Simulation summary

r²SCAN predicts that tetragonal Ti3Mo2Pt [#123] has an E_form of -0.44 eV/atom.